When Mg9Cu2Al3Si7 (P-6) is calculated with DFT (r2SCAN) (remark: metallic, and in good metals electrons carry most of the heat), the bulk over shear modulus is 1.46, the longitudinal sound speed is 7.30 km/s, the transverse sound speed is 4.36 km/s, the mean sound speed is 4.83 km/s, the Debye temperature is 551 K and the minimum lattice thermal conductivity is 1.3 W/(m K).
When Zn2GeSiP4 (I-4) is calculated with DFT (r2SCAN), the bulk over shear modulus is 1.55, the longitudinal sound speed is 6.60 km/s, the transverse sound speed is 3.88 km/s, the mean sound speed is 4.31 km/s, the Debye temperature is 477 K and the minimum lattice thermal conductivity is 1.1 W/(m K).
We ran DFT (r2SCAN) on BaGeTeO6 (P312) and found that its bulk over shear modulus is 2.15, its longitudinal sound speed is 5.63 km/s, its transverse sound speed is 3.02 km/s, its mean sound speed is 3.37 km/s, its Debye temperature is 409 K and its minimum lattice thermal conductivity is 1.1 W/(m K).
We ran DFT (r2SCAN) on Ca3Si (calcium silicide) (Pnma) (remark: metallic, and in good metals electrons carry most of the heat) and found that its bulk over shear modulus is 1.52, its longitudinal sound speed is 5.10 km/s, its transverse sound speed is 3.02 km/s, its mean sound speed is 3.34 km/s, its Debye temperature is 314 K and its minimum lattice thermal conductivity is 0.62 W/(m K).